[HSE] a Si dangling bond (backed by three N) with As in place of the Si near the interface of Si3N4 on the polar faces of Al0.25Ga0.75N, 5.1 Å into the amorphous Si3N4 from interface 2, the N face, (000-1), of Al0.25Ga0.75N against Si3N4 (remark: one site in one model): net spin magnetic moment in charge state 0 = 0.00 Bohr magnetons, As–N bond length, the shortest bond of the As atom, in charge state 0 = 1.808 Å, intrinsic atomic orbital charge, As atom, q = 0 = 0.99 e
[HSE] O interstitial near the interfaces of a HfO2/SiO2/Si(001) gate stack, 0.1 Å into the amorphous SiO2 from interface 2, the first interface of SiO2 with HfO2, bonded to 1 Hf + 1 O + 1 Si at charge 0, bonded to 1 Hf + 1 Si at charge -2 (remark: one site in one model; its depth differs with its charge): net spin magnetic moment in charge state -1 = 1 Bohr magnetons, O–Si bond length, the shortest bond of the O atom, in charge state -1 = 1.631 Å, intrinsic atomic orbital charge, O atom, q = -1 = -0.57 e, Hirshfeld spin population of the most spin-polarized atom, O, charge state -1 = 0.73 Bohr magnetons